First-principles data

Compound & Space group & Case & Method & Remark & Result \\
\hline
Al1 B1 Cu2 Se4 & I-4 & at T = 300 K & r2SCAN meta-GGA & - & phonon thermal conductivity 5.0 W/(m K); k_L (no isotope scattering) 5.1 W/(m K); lattice contribution to the thermal conductivity with 100 nm grains 2.4 W/(m K); phonon thermal diffusivity D_ph 2.6 mm²/s; constant-volume heat capacity 1.91 MJ/(m³ K); heat-capacity-weighted anharmonic linewidth (% of frequency) 1.9 \\
Ga1 In1 Ir1 O6 & P-31c & at T = 600 K & r2SCAN meta-GGA & - & κ_ph ∥ a 4.9 W/(m K); phonon thermal conductivity along b 4.9 W/(m K); κ_L,c 4.3 W/(m K) \\
Cu1 O3 Ta1 & C2/m & at T = 600 K & r2SCAN meta-GGA & - & κ_ph ∥ a 1.8 W/(m K); phonon thermal conductivity along b 1.4 W/(m K); κ_L,c 1.7 W/(m K) \\
P2 S6 Zr1 & P42/m & at T = 300 K & r2SCAN meta-GGA & - & phonon thermal conductivity 1.9 W/(m K); k_L (no isotope scattering) 1.9 W/(m K); lattice contribution to the thermal conductivity with 100 nm grains 1.3 W/(m K); phonon thermal diffusivity D_ph 1.3 mm²/s; constant-volume heat capacity 1.42 MJ/(m³ K); heat-capacity-weighted anharmonic linewidth (% of frequency) 2.4 \\
K1 La1 S2 & R-3m & at T = 300 K & r2SCAN+rVV10 & - & phonon thermal conductivity 4.3 W/(m K); k_L (no isotope scattering) 4.3 W/(m K); lattice contribution to the thermal conductivity with 100 nm grains 3.1 W/(m K); phonon thermal diffusivity D_ph 3.1 mm²/s; constant-volume heat capacity 1.37 MJ/(m³ K); heat-capacity-weighted anharmonic linewidth (% of frequency) 1.6 \\
O7 Pb1 Ti3 & P21/m & at T = 300 K & r2SCAN meta-GGA & - & phonon thermal conductivity 2.8 W/(m K); k_L (no isotope scattering) 2.8 W/(m K); lattice contribution to the thermal conductivity with 100 nm grains 2.3 W/(m K); phonon thermal diffusivity D_ph 1.1 mm²/s; constant-volume heat capacity 2.62 MJ/(m³ K); heat-capacity-weighted anharmonic linewidth (% of frequency) 4.1 \\
AuAsS & Pca21 & at 600 K & r2SCAN+rVV10 & - & phonon thermal conductivity 5.8 W/(m K); k_L (no isotope scattering) 5.8 W/(m K); lattice contribution to the thermal conductivity with 100 nm grains 3.6 W/(m K); phonon thermal diffusivity D_ph 3.1 mm²/s; constant-volume heat capacity 1.86 MJ/(m³ K); heat-capacity-weighted anharmonic linewidth (% of frequency) 2.1 \\
matlockite-type BiOCl & - & at T = 600 K & r2SCAN+rVV10 & - & phonon thermal conductivity 2.0 W/(m K); k_L (no isotope scattering) 2.0 W/(m K); lattice contribution to the thermal conductivity with 100 nm grains 1.7 W/(m K); phonon thermal diffusivity D_ph 0.91 mm²/s; constant-volume heat capacity 2.16 MJ/(m³ K); heat-capacity-weighted anharmonic linewidth (% of frequency) 7.0 \\
Ba2 Bi2 Mg1 & Cmc21 & at T = 600 K & r2SCAN+rVV10 & - & phonon thermal conductivity 0.74 W/(m K); k_L (no isotope scattering) 0.75 W/(m K); lattice contribution to the thermal conductivity with 100 nm grains 0.61 W/(m K); phonon thermal diffusivity D_ph 0.72 mm²/s; constant-volume heat capacity 1.03 MJ/(m³ K); heat-capacity-weighted anharmonic linewidth (% of frequency) 3.8 \\
Ca3 Ge4 Pd4 & Immm & at T = 300 K & r2SCAN meta-GGA & metallic, and in good metals electrons carry most of the heat; the lattice part leaves out scattering by electrons, so may be too high & phonon thermal conductivity 1.8 W/(m K); k_L (no isotope scattering) 1.8 W/(m K); lattice contribution to the thermal conductivity with 100 nm grains 1.2 W/(m K); phonon thermal diffusivity D_ph 0.92 mm²/s; constant-volume heat capacity 1.95 MJ/(m³ K); heat-capacity-weighted anharmonic linewidth (% of frequency) 3.0 \\
Ni1 O6 Rh1 Sr2 & I4/m & at T = 300 K & r2SCAN+U & - & κ_ph ∥ a 2.1 W/(m K); phonon thermal conductivity along b 2.1 W/(m K); κ_L,c 2.5 W/(m K) \\
CaMoSbO6 & C2/c & at 600 K & r2SCAN+U & - & phonon thermal conductivity 1.9 W/(m K); k_L (no isotope scattering) 1.9 W/(m K); lattice contribution to the thermal conductivity with 100 nm grains 1.8 W/(m K); phonon thermal diffusivity D_ph 0.68 mm²/s; constant-volume heat capacity 2.87 MJ/(m³ K); heat-capacity-weighted anharmonic linewidth (% of frequency) 6.6 \\
Fe1 Ga1 Mn1 O4 & Imma & at T = 600 K & r2SCAN+U & - & κ_ph ∥ a 7.1 W/(m K); phonon thermal conductivity along b 7.0 W/(m K); κ_L,c 7.4 W/(m K) \\
Mo1 S4 Se4 W3 & P-6m2 & at T = 300 K & r2SCAN+rVV10 & - & κ_ph ∥ a 97 W/(m K); phonon thermal conductivity along b 97 W/(m K); κ_L,c 1.1 W/(m K) \\
As1 Mg1 Ni2 O6 & P1 & at T = 600 K & r2SCAN+U & - & κ_ph ∥ a 7.2 W/(m K); phonon thermal conductivity along b 7.2 W/(m K); κ_L,c 6.7 W/(m K) \\
Mn2 P1 S6 & P-31m & at T = 300 K & r2SCAN+rVV10 & - & phonon thermal conductivity 34 W/(m K); k_L (no isotope scattering) 34 W/(m K); lattice contribution to the thermal conductivity with 100 nm grains 19 W/(m K); phonon thermal diffusivity D_ph 17 mm²/s; constant-volume heat capacity 1.99 MJ/(m³ K); heat-capacity-weighted anharmonic linewidth (% of frequency) 0.38 \\